## K₂ZnPo₂ in Ibam, #72
r²SCAN+rVV10 shifted to the HSE06 gap results
n_a(589 nm): 2.74
index of refraction along b at a wavelength of 589 nm: 2.80
refractive index along the c axis at 589 nm: 2.92

## LiBaAgGeS₄ in I4̄, #82
r²SCAN shifted to the HSE06 gap results
index of refraction at 589 nm for light polarized perpendicular to the c-axis: 2.38
refractive index along the c axis at 589 nm: 2.29

## Sc4S in R-3m
DFT (r2SCAN) results
d ln μ/d ln V of the magnetic moment μ: -0.12
bulk modulus B: 65.3 GPa

## Na₅EuTaAs₄ in Cc, #9
r²SCAN+rVV10 results
μ_0M: 0.29 T

## CaAg5Sn2 in Immm
DFT (r2SCAN) results
distance between the nearest silver and tin atoms: 2.72 Å
distance between the nearest calcium and tin atoms: 3.30 Å

## La₃NiCu₃ in Imm2, #44
DFT (r2SCAN) results
L* value: 81
CIELAB a* (+ red, − green): 1
b* (CIELAB color): 6
chroma in the CIE L*a*b* colour space: 6

## LaPd₂Cu in R3̄m, #166
DFT (r2SCAN) results
real part of the dielectric function at 633 nm: -1.7
Im(ε) at 633 nm: 18

## LiWSb₂O₈ in Cmmm, #65
r²SCAN+U results
energy separation to the next valence band of the same spin: 2.06 eV

## CsKTe₅ in Cm, #8
r²SCAN+rVV10 results
stiffness matrix element C46: -4.4 GPa

## CaMgAmNbO₆ in Pc, #7
DFT (r2SCAN) results
site-projected magnetic moment of Am: 5.38 μB

## YTiAs₂ in R3̄m, #166
DFT (r2SCAN) results
absorptive part ε_2 of the interband dielectric function averaged from 800 to 2500 nm: 23

## Ba₂ZnN in Pnma, #62
r²SCAN+rVV10 results
L* value: 61
CIELAB a* (+ red, − green): 1
b* (CIELAB color): 1
chroma in the CIE L*a*b* colour space: 2

## YNb₃Se₆ in P6₃/mcm, #193
r²SCAN shifted to the HSE06 gap results
RI (long-wavelength limit): 3.48
electronic dielectric constant: 12.1
refractive index n (λ = 589 nm): 4.42
long-wavelength Δn: 0.533
birefringence at a wavelength of 589 nm: 1.384
direct absorption edge (α = 1 μm⁻¹): 1.56 eV

## SrLaON in Pbcm, #57
r²SCAN shifted to the HSE06 gap results
calculated onset–gap separation (E_onset − E_gap): 0.34 eV
direct absorption edge (α = 10 μm⁻¹): 3.14 eV
direct absorption coefficient at 589 nm: 0.016 per μm
ideal PCE at 0.5 μm absorber thickness (direct transitions only): 12.6 %

## Cs₂GeS₃ in C2/m, #12
r²SCAN+rVV10 results
calculated E_g: 2.81 eV

## KHTeO3 in P-1
DFT (r2SCAN) results
ΔE(VB1–VB2): 0.69 eV

## TiAgAl₂ in P4/mmm, #123
DFT (r2SCAN) results
density of states at the Fermi level: 0.54 per eV per atom

## Ni₂SbTe in P3̄m1, #164
r²SCAN+rVV10 results
real part of the dielectric function at 633 nm: -6.8
Im(ε) at 633 nm: 14

## Sr2MgRuO6 in R-3
DFT (r2SCAN) results
average Sr Bader charge: 1.64 e
average Mg Bader charge: 1.76 e
average Ru Bader charge: 2.26 e
average O Bader charge: -1.22 e

## Ag₂CuGaF₆ in P2₁/c, #14
hybrid DFT (HSE06) results
calculated minimum direct band gap: 0.74 eV

## MgCoGe2O6 in P-1
r²SCAN+U shifted to the HSE06 gap results
direct absorption edge (α = 1 μm⁻¹): 4.23 eV
calculated onset–gap separation (E_onset − E_gap): 0.97 eV
direct absorption edge (α = 10 μm⁻¹): 5.15 eV
direct absorption coefficient at 589 nm: 0.00 per μm
ideal PCE at 0.5 μm absorber thickness (direct transitions only): 0.2 %

## CoPd₂Se₄ in Imma, #74
DFT (r2SCAN) results
distance between the nearest cobalt and selenium atoms: 2.38 Å
distance between the nearest palladium and selenium atoms: 2.44 Å

## SrCaV(PO₄)₂ in P1̄, #2
r²SCAN+U results
mean Sr Bader volume: 17.3 Å^3
mean Ca Bader volume: 11.7 Å^3
mean V Bader volume: 10.7 Å^3
mean P Bader volume: 2.8 Å^3
mean O Bader volume: 15.0 Å^3

## Ho₂CuB₈O₁₆ in Pbam, #55
r²SCAN+U results
per-atom electron population of the occupied O(2p) states: 4.9
normalized first moment of the occupied O 2p projected density of states about the VBM: -3.53 eV